First-principles data

| formula | symmetry | system | functional | remark | result |
|---|---|---|---|---|---|
| Σ83 (735)[11-2] symmetric tilt grain boundary in diamond-cubic C | - | - | r²SCAN | - | shortest C-C distance 1.44 Å |
| the reaction Al(C2H5)2* → Al(C2H5)* + C2H5* on Al-terminated RuAl(100) | - | - | RPBE//rev-vdW-DF2 | this method puts whole depositions too far uphill | reaction energy (each species adsorbed separately) 0.19 eV |
| 4H-SiC with SiO2 films on its polar faces (model 2) | - | C dangling bond (backed by three Si, a C adatom over a second-layer C) (charge 0; spin moment 1 μB; 0.4 Å into the amorphous SiO2 from the interface at the Si face (0001) of 4H-SiC; nearest its centre are C at 0.0 Å, Si at 2.0 Å and Si at 2.0 Å) in a stack | PBEsol on HSE06 geometries | atoms' shifts narrowly missed their lab check; one small model of the interface | initial-state O 1s binding-energy shift caused by the defect (one atom 3.5 Å from the defect's centre, the higher in value of 2 sorts there) -0.03 eV; initial-state C 1s binding-energy shift caused by the defect (mean over 6 atoms 3.5 Å from the defect's centre) 0.02 eV; initial-state O 1s binding-energy shift caused by the defect (one atom 3.6 Å from the defect's centre, the lower in value of 2 sorts there) -0.15 eV; initial-state O 1s binding-energy shift caused by the defect (one atom 3.6 Å from the defect's centre, the higher in value of 2 sorts there) -0.02 eV |
| orthorhombic La3Sn4 intermetallic | #63 | r²SCAN geometry, a < b < c setting | HSE06 + Boltzmann transport with a constant mean free path | not checked against measurements | transverse orbital magnetoresistance Δρ/ρ (averaged over three axes, with field times mean free path at 100 T nm) 1.9 %; transverse orbital magnetoresistance Δρ/ρ (averaged over three axes, with field times mean free path at 1000 T nm) 45 %; longitudinal orbital magnetoresistance Δρ/ρ (averaged over three axes, with field times mean free path at 100 T nm) 0.74 %; longitudinal orbital magnetoresistance Δρ/ρ (averaged over three axes, with field times mean free path at 1000 T nm) 8.6 % |
| amorphous HfO2 with 6.7 OH/nm² | - | reaction HfCl4 → HfCl3* + Cl* at a full inhibitor layer of aniline (bound by aniline + OH* → C6H6N* + H2O; 4.2 per nm²), 1.19 nm² of surface per supercell | r2SCAN+rVV10 | not checked against measurements; an unconfirmed saddle; one patch of a glass that a learned potential made; other bonds change too | transition-state energy (relative to the separated reactants) 1.29 eV; activation barrier (from the adsorbed state) 1.90 eV; shift of the transition-state energy by the inhibitor (inhibited less uninhibited surface, each at its best site) 3.57 eV |
| the reaction SiH3I* → SiH2I* + H* on Si-terminated TiSi(210) (axes b < c < a) | - | - | optB88-vdW//rev-vdW-DF2 | the same calculation in rev-vdW-DF2 missed its lab check; it probably has a faster way to split | activation barrier from the adsorbed reactant 0.19 eV; energy of the transition state relative to the gas-phase reactant -1.49 eV |
| Ga2O3 in the amorphous phase | - | Ga atom (bonded to 4 O; 3.24 Å from the defect) at interstitial H (charge -1; as H on metal; nearest metals Ga at 1.5 Å, Ga at 2.9 Å, Ga at 2.9 Å, Ga at 3.0 Å and Ga at 3.0 Å) | r²SCAN | such values missed their lab check; a learned potential made the glass; usually not the lowest form at this charge; includes a lasting rearrangement of the glass | quadrupole coupling C_Q of ⁷¹Ga 25.7 MHz; field-gradient asymmetry η 0.35 |
| gaseous SiHF2Br | - | name: bromodifluorosilane | ωB97M-V//ωB97X-D3(BJ) | - | Br 4p share of the orbital emptied by vertical ionization 91 %; H 1s share of the orbital emptied by vertical ionization 5 %; root-mean-square radius of the orbital emptied by vertical ionization 1.4 Å |
| clean (110) surface of tungsten | - | reaction C2H3O2* → CH3* + CO2 at a full inhibitor layer of acetic acid (bound by AcOH → C2H3O2* + ½ H2; 7.4 per nm²), 1.48 nm² of surface per supercell | rev-vdW-DF2//r2SCAN+rVV10 | r2SCAN+rVV10 missed its lab check on layers' densities and losses | reaction energy (to the adsorbed products) 2.96 eV; reaction energy (to the separated products) 2.69 eV; desorption energy of the gaseous product -0.28 eV |
| Ge–Si oxidation reaction between HO2⁻ and the Ge(SiH3)(OH)2–SiH3 molecular cluster model of SiGe in aqueous solution | - | 1 further explicit water, etchant at 1 mol/L, multistep oxidation | ωB97M-V/SMD//B3LYP-D4 | this method missed its lab check; with so few waters the separated reactants lie too high, so the etchant seems too reactive | Gibbs energy of the reactant complex relative to the separated reactants (25 °C) 6.5 kJ/mol; Gibbs energy of the first transition state relative to the separated reactants (Si-O forms, 25 °C) 13.4 kJ/mol; Gibbs energy of the first intermediate relative to the separated reactants (with the bond whole, 25 °C) -20.9 kJ/mol; Gibbs energy of the second intermediate relative to the separated reactants (with the bond broken and nothing in its place, 25 °C) -31.5 kJ/mol; Gibbs energy of the third transition state relative to the separated reactants (Ge-O forms and O-O breaks, 25 °C) 6.7 kJ/mol; Gibbs energy of the product complex relative to the separated reactants (25 °C) -462.1 kJ/mol |
| thermal atomic layer deposition of Mo on Mo(110) from Mo(CH2CHCH2)4 and CH3OH, with Mo(CH2CHCH2)4 dosed first | - | doses: 10 Pa for 2 s then 100 Pa for 10 s, with 5 s purges | a mean-field microkinetic model on optB88-vdW//rev-vdW-DF2 (worse than guessing on published processes) | this model missed its lab check; the precursor already loosens a ligand as it lands; the model has no sink for the precursor's carbon, so any that stays limits growth; saturation is unsure, as dense layers rebuild the surface; no growth of Mo, with solid C favoured; that may be false, as this functional puts deposition too far uphill | net Mo growth per cycle (100 °C) 0.00 atoms/nm²; net Mo growth per cycle (200 °C) 0.00 atoms/nm²; net Mo growth per cycle (300 °C) 0.00 atoms/nm²; net Mo growth per cycle (400 °C) 0.00 atoms/nm² |
| Mn substituting for Al at the RuAl(110)/Ti-terminated TiN(111) coincidence interface | - | 1 solute per 1.64 nm², 13:21 surface unit cell match, twist angle 11.3°, TiN strain 1.7% and -1.2% | RPBE | not checked against measurements; an idealized interface, with no sites tried inside the TiN | segregation energy from a substitutional site in bulk RuAl (negative if bound) (most stable site) -0.04 eV |